## Cu$_{2}$HgSiSe$_{4}$ (space group #31), $\mathrm{Ga_{Si}}$ defect, site fraction 1/4
r²SCAN results
substitution energy: -0.33 eV

## monoclinic Pt$_{3}$Si, $\mathrm{Sn_{Si}}$ defect, site fraction 1/8
HSE results
substitution energy: 1.21 eV

## HfCuAl2 (space group P4/mmm), Zr substituting for Hf, 1 in 8
GGA-PBEsol results
substitution energy: -0.25 eV

## BSi$_{2}$P (space group I$\bar{4}$2d, #122), Zn-on-B substitution, 1 in 10
HSE results
remark: doubtful: it includes the strain energy of another functional's geometry
substitution energy: 3.07 eV

## CaZn$_{4}$Ge$_{3}$ (space group #123), $\mathrm{Ga_{Ge}}$ defect (5-fold site), site fraction 1/12
r²SCAN results
substitution energy: -0.30 eV

## L12 FePt$_{3}$, $\mathrm{As_{Pt}}$ defect, site fraction 1/24
GGA-PBEsol results
remark: not the ground state
substitution energy: 0.63 eV

## Na$_{2}$CaPbCl$_{6}$ (space group #146), $\mathrm{S_{Cl}}$ defect (site 2 of 2), site fraction 1/18
HSE results
substitution energy: 2.97 eV

## CaMn2SnO6 (space group R3), In substituting for Sn, 1 in 4
GGA-PBEsol results
substitution energy: -0.04 eV

## Ti$_{3}$Ni$_{4}$ (space group #148), $\mathrm{Si_{Ti}}$ defect, site fraction 1/12
GGA-PBEsol results
substitution energy: -0.59 eV

## ScInAl2N4 (space group P3m1), O substituting for N (site 1 of 8), 1 in 32
r²SCAN+D3(BJ) results
remark: doubtful
substitution energy: -2.08 eV

## trirutile-type MgBi$_{2}$O$_{6}$, $\mathrm{Ga_{Mg}}$ defect, site fraction 1/4
MACE-MPA-0 (machine-learned potential) results
substitution energy: 0.85 eV

## Mn2PtGe (space group P4/mmm), In substituting for Ge, 1 in 8
optB88-vdW results
remark: doubtful: it includes the strain energy of another functional's geometry
substitution energy: 0.43 eV

## Mg$_{2}$AuGa$_{2}$ (space group #12), $\mathrm{Hg_{Au}}$ defect, site fraction 1/6
HSE results
remark: doubtful: it includes the strain energy of another functional's geometry
substitution energy: 0.96 eV

## kesterite CZGeS, $\mathrm{Na_{Ge}}$ defect, site fraction 1/4
MACE-MPA-0 (machine-learned potential) results
substitution energy: 0.70 eV

## VMoMn4 (space group F-43m), Fe substituting for Mn, 1 in 16
PET-OMat-S (machine-learned potential) results
substitution energy: 0.16 eV

## wolframite-type nickel tungsten oxide, $\mathrm{In_{Ni}}$ defect, site fraction 1/4
GGA-PBEsol results
remark: not the ground state
substitution energy: -1.41 eV

## L12 MnNi$_{3}$ (space group #221), $\mathrm{Zn_{Mn}}$ defect, site fraction 1/8
GAM results
remark: doubtful: it includes the strain energy of another functional's geometry
substitution energy: 0.28 eV

## Cu$_{9}$Al$_{2}$Ge (space group #123), $\mathrm{In_{Ge}}$ defect, site fraction 1/4
r²SCAN+rVV10 results
substitution energy: 0.13 eV

## Na$_{4}$MgSi$_{2}$Se$_{6}$ (space group #5), $\mathrm{Sb_{Si}}$ defect, site fraction 1/4
PET-OMat-S+D3(BJ) (machine-learned potential) results
substitution energy: 1.91 eV

## Y$_{3}$AlC (space group #221), $\mathrm{Zn_{Al}}$ defect, site fraction 1/8
r²SCAN results
substitution energy: 1.03 eV

## KScS$_{2}$ (space group #166), $\mathrm{Cl_{S}}$ defect, site fraction 1/14
GAM results
substitution energy: -0.05 eV

## In$_{3}$Al$_{2}$PSb$_{4}$ (space group #8), $\mathrm{Si_{In}}$ defect (site 2 of 3), site fraction 1/9
HSE results
remark: doubtful: it includes the strain energy of another functional's geometry
substitution energy: 1.59 eV

## K2Li3I5 (space group C2/m), Mg substituting for Li (4-fold site), 1 in 9
GGA-PBEsol results
substitution energy: 2.33 eV

## Ga4NAs2Sb (space group I-42m), C substituting for N, 1 in 4
r²SCAN results
substitution energy: 1.91 eV

## TiMoTe$_{4}$ (space group #164), $\mathrm{Bi_{Te}}$ defect (site 1 of 4), site fraction 1/24
rev-vdW-DF2 results
substitution energy: 1.15 eV

## La$_{3}$InO$_{6}$ (space group #36), $\mathrm{As_{O}}$ defect (site 4 of 4), site fraction 1/24
r²SCAN+D3(BJ)-ATM results
remark: doubtful: it includes the strain energy of another functional's geometry
substitution energy: 5.78 eV

## Sn3Si11C2 (space group P3m1), Ge substituting for Sn (site 1 of 3), 1 in 9
HSE results
substitution energy: -0.91 eV

## PdZnF$_{6}$ (space group #148), $\mathrm{Ga_{Zn}}$ defect, site fraction 1/4
HSE results
remark: doubtful: it includes the strain energy of another functional's geometry
substitution energy: -1.12 eV

## wurtzite cadmium(II) selenide, $\mathrm{Sn_{Se}}$ defect, site fraction 1/18
r²SCAN+D3(BJ) results
remark: doubtful: it includes the strain energy of another functional's geometry
substitution energy: 3.75 eV

## Ag2In2Se3Te (space group C2), Zn substituting for In, 1 in 8
r²SCAN+D3(BJ) results
substitution energy: 0.66 eV

## Mg$_{4}$Ir$_{2}$GeSi (space group #187), $\mathrm{Al_{Ge}}$ defect, site fraction 1/4
LDA+SOC results
remark: doubtful: it includes the strain energy of another functional's geometry
substitution energy: -0.10 eV

## MgCo6P4 (space group P-6m2), Cl substituting for P (9-fold site), 1 in 12
r²SCAN results
substitution energy: 5.07 eV